Computed values

Au4As5P (Cm, No. 8) by SCAN (remark: doubtful: it includes the strain energy of another functional's geometry) => mixing enthalpy with respect to C2/m Au2P3 and C2/m Au2As3 34.24 meV/atom